{"formula": "triclinic MnCr2S4", "sg": "P-1", "case": "neutral S vacancy (4-fold site), cell size N_atoms = 28", "xc": "LDA", "calculated gap between filled and empty levels [eV]": 0.000}